r2SCAN+rVV10 predicts that Al₂ScTiZn₄ (P4/mmm, No. 123) has a net magnetization of 0.12 μB/atom. HISS gives FeIr₇ (Fm3̄m, No. 225) (pressure: 5 GPa) (remark: not the ground state) a net magnetization of 0.66 μB/atom. N12 gives STeV (P3m1, No. 156) a net magnetization of 0.33 μB/atom. PBEsol predicts that La2CoAg3Si4 (C222) (remark: not the ground state) has a net magnetization of 0.07 μB/atom.